DFT results

LAK on r²SCAN geometries gives a Zn atom (bonded to 4 O; 3.92 Å from the defect) at an O vacancy (charge +2; the missing O was bonded to 4 Zn; nearest metals Zn at 1.9 Å, Zn at 2.0 Å, Zn at 2.3 Å, Zn at 2.4 Å and Ga at 2.9 Å) in gallium zinc oxide (amorphous, 1 Ga per 5 Zn) (remark: such values missed their lab check; a learned potential made the glass; the sign means little, as η is near 1) an electric quadrupole interaction constant C_Q(⁶⁷Zn) of -13.7 MHz.
RPBE//rev-vdW-DF2 gives the reaction SiH3N(CH3)2* → N(CH3)2* + SiH3* on Ni/Si-terminated NiSi(111) precovered with 1.3 iPr-amd per nm² (1.54 nm² cell, iPr-amd: N,N'-diisopropylacetamidinate) (remark: only an estimate, as no saddle converged) a TS energy vs. gas-phase reactant of 1.35 eV.
optB88-vdW//rev-vdW-DF2 gives the reaction H2* → 2 H* on Ir(211) precovered with 2.2 (EtCp) per nm² (1.82 nm² cell) (remark: the same calculation in rev-vdW-DF2 missed its lab check on clean surfaces' barriers; the saddle is mainly another motion than the bond's breaking; the clean surface's cell may differ in width; the clean surface's value is doubtful) a difference in gas-referenced transition-state energy between the covered and clean surfaces (covered − clean) of -0.04 eV.
rev-vdW-DF2 predicts that Al(CH3)Cp adsorbed on Al/Cu-terminated η2-CuAl(001) (axes b < c < a) has a Bader net charge Q_ads of -1.22 e, a work function change upon adsorption at one adsorbate per 1.23 nm² of -0.18 eV and a wavenumber of the stiffest harmonic adsorbate mode of 3062 cm^-1.
RPBE gives NbN in Fm-3m (in tension along [210], other stresses relaxed) (remark: not checked against measurements; in r2SCAN the structure is unstable, or nearly so, even before it's strained; earlier instabilities weren't tested) an ε_eng at peak tensile stress of 6.6 %.
ωB97M-V/SMD//B3LYP-D4 gives the aqueous cleavage of the Si-C bond of SiF3-C≡CH (a cluster model of a low-k film, as made or after a plasma) by acid hydrolysis with H3O⁺ (1 M etchant, 3 more waters treated explicitly, associative channel) (remark: this method missed its lab check; probably too high, as the hydronium must stay beside the bond) a G(reactant complex) − G(separated reactants) at 25 °C of 33.5 kJ/mol, a ΔG(separated reactants → TS1) for Si-O formation with 2 H transfers at 25 °C of 84.1 kJ/mol, a ΔGIM relative to the sum of the isolated reactants (adduct intermediate, T = 25 °C) of 51.5 kJ/mol, a ΔG of TS2 vs. separated reactants (Si–C cleavage + H transfer, 25 °C) of 126.0 kJ/mol and a Gibbs free energy of the product complex relative to the separated reactants at 25 °C of -24.7 kJ/mol.
PBEsol on HSE06 geometries gives B on Al's site next to Si on Al's site in wurtzite AlN in P63mc (charge 0, spin 1/2, about C1 symmetry) a total net spin on aluminum atoms of 0.30 electrons, a total net spin on boron atoms of 0.42 electrons, a total net spin on nitrogen atoms of 0.28 electrons and a total net spin on silicon atoms of 0.00 electrons.
r²SCAN on HSE06 geometries gives the S_O-Zr_Si complex in alpha-quartz silicon dioxide in P3221, No. 154 (charge -1, spin 1/2, about C1 symmetry, nucleus: Si with 3 O at 1.63 Å and 1 S at 2.02 Å, 3.37 Å from the atom with the most spin) a N↑ − N↓ in the atom's Voronoi cell of 0.054 electrons.
RPBE on r²SCAN geometries gives the recoil ejection of Hf from the surface of (-111) facet of monoclinic HfO2, bare before replacement of O by 2 Cl at 3.1 nm⁻² (θ = 0° kick along the outward normal to Hf, anchored by 4 Hf-O and 2 Hf-Cl bonds, 2.33 Å below the highest atom, 1.31 nm² cell, 0 K) (remark: not checked against measurements) an E_removal (neutral Hf to infinite separation, unrelaxed) of 20.85 eV.
rev-vdW-DF2 on r²SCAN+rVV10 geometries predicts that one Si atom on suspended monolayer hexagonal BN with a single B vacancy, its 3 rim atoms substituted with O (remark: r2SCAN+rVV10 missed the one such barrier measured; bonds of the sheet break open; partly strain, at r2SCAN+rVV10's lattice constant) has an ETS for permeation (relative to the free atom) of 1.06 eV and an energy relative to an adatom on the pristine sheet, at the transition state for passing through of 1.83 eV.
RPBE//r²SCAN+rVV10 predicts that the reaction GaBr2* + F* + SiBr4(g) → GaBr3* + SiFBr3(g) at a top Ga atom (originally bonded to 3 N and 3 F) on GaN(0001), with three F for every four top Ga atoms (1.40 nm² cell) (remark: not checked against measurements; a state may be metastable; the polar slab has an unscreened field) has a ΔE_rxn for the ligand-uptake step of -0.73 eV.
DFT-r2SCAN gives P-4m2 GaAlAs2 with 6.8×10²⁰ Si atoms/cm³ occupying 3.12% of the As positions (chemically ordered alloy, periodic neutral impurities, r2SCAN lattice of the undoped host, spin-orbit coupling neglected) (remark: not checked against measurements) a ΔE of the lowest split CBM level (doped minus undoped) of 0.040 eV, a spectral weight (split conduction band edge, lowest level) of 86 %, a doping-induced shift of the second-lowest level of the split conduction band edge of 0.188 eV and a spectral weight of the second-lowest sublevel of the split CBM of 11 %.